Simulation summary

| Formula | Space group | Case | Method | Remark | Result |
|---|---|---|---|---|---|
| ZnSnPAs | R3m | - | PET-OMAD-S (machine-learned potential) | - | energy of formation -0.14 eV per atom |
| Ga5N2As3 | R3m | - | r2SCAN | without LO-TO splitting | top optical phonon 599 cm⁻¹ |
| Pt$_7$Pd | Fm-3m | - | PBEsol | - | density of states within about 0.2 eV of the Fermi level 1.819 states/eV per atom; shear modulus (Hill average) 69.70 GPa; Young's modulus (Hill average) 193.0 GPa; elastic constant C11 348.6 GPa; elastic constant C12 244.0 GPa; elastic constant C44 84.46 GPa |
| MnC₄ | Pnnm, No. 58 | at the lattice parameters of MnB₄ | PBEsol | - | density of states within about 0.2 eV of the Fermi level 0.435 states/eV per atom; spin polarisation near the Fermi level 20.85 %; largest spin moment on one atom 0.770 μB |
| InGaN$_2$ | R3m | pressure: 4 GPa | PET-OMAD-S (machine-learned potential) | - | volume 13.1 Å³ per atom |
| KSrP | R-3m | - | LDA | - | calculated band gap 0.47 eV |
| In$_3$BP$_3$As | Cm | - | PBEsol | - | volume 21.9 Å³ per atom |
| CaMg2Se2S | Imm2 | - | r2SCAN | - | density 3.589 g/cm³; mean distance to the nearest neighbour 2.681 Å; lattice constant a 3.890 Å; lattice constant b 5.647 Å; lattice constant c 11.74 Å; mean distance from S to its 6 nearest neighbours 2.740 Å |
| Rh$_4$NiPtAl$_6$ | I4/mmm | - | TPSS | doubtful: it includes the strain energy of another functional's geometry | energy of formation -0.98 eV per atom |
| Ru$_5$Ge | P-3m1 | - | PBEsol | - | lowest optical phonon at the zone centre (negative if imaginary) -109.4 cm⁻¹ |
| Zn2Ge2P3Bi | C2 | - | r2SCAN | doubtful | static permittivity 16.2 |
| Ti4IrPt | P4/mmm | - | HISS | - | density of states within about 0.2 eV of the Fermi level 0.386 states/eV per atom |